Calculated properties

DFT (r2SCAN) predicts that Ti4GeC3 MAX phase has a volume of 11.7 Å³ per atom. DFT (r2SCAN) predicts that NiAs-type CoS has a magnetic moment of 0.00 μB per atom. DFT (r2SCAN) gives LaFeRuSi2 (I-4m2) a magnetic moment of 0.06 μB per atom. DFT (r2SCAN) gives YNb2Si2 (I4/mmm) a volume of 18.8 Å³ per atom. r2SCAN+U+rVV10 gives TlMnO2 (P-1) a density of 7.74 g/cm³ and an energy above competing phases of 3 meV/atom. HSE06+D3 predicts that BaI2 (P-62m) has a magnetic moment of 0.00 μB per atom. HSEsol predicts that BaSr2TeO6 (R3) has a calculated band gap of 5.36 eV. When BaSr2TeO6 (phase not stated) is measured, the optical gap is 5.11 eV (powder, doped with Dy3+, x = 0.04, diffuse reflectance Tauc plot). r2SCAN+D3 predicts that rock-salt EuTe has a formation energy of -1.98 eV per atom. As measured, it has a formation enthalpy of -389.9 kJ/mol, or -2.021 eV/atom (rock-salt, 298 K).